Task: estimate the DFT-r2SCAN result for MnCo3Al4 (space group P4/mmm, no. 123).
Answer: rigidity modulus 105 GPa and Young's modulus 252 GPa

Q: What does DFT-r2SCAN give for Cs2KAs (space group F-43m)?
A: The rigidity modulus is 6 GPa and the Young's modulus is 15 GPa.

Task: estimate the DFT-r2SCAN result for Cs3(TeO3)I (space group P3, no. 143).
Answer: rigidity modulus 4 GPa and Young's modulus 11 GPa

Task: estimate the r2SCAN+D4 result for Sb2S (space group P-3m1, no. 164).
Answer: rigidity modulus 20 GPa and Young's modulus 50 GPa

Q: What does DFT-r2SCAN give for Co2PtCu2 (space group P4/mmm, no. 123)?
A: The rigidity modulus is 80 GPa and the Young's modulus is 211 GPa.

Q: What does DFT-r2SCAN give for PdH (space group Fm-3m)?
A: The rigidity modulus is 38 GPa and the Young's modulus is 107 GPa.

Q: What does DFT-r2SCAN give for Ga27As25N2 (space group P1, no. 1)?
A: The rigidity modulus is 49 GPa and the Young's modulus is 121 GPa.

Task: estimate the r2SCAN+rVV10 result for SrHfS4 (space group P42/mmc, no. 131).
Answer: rigidity modulus 34 GPa and Young's modulus 89 GPa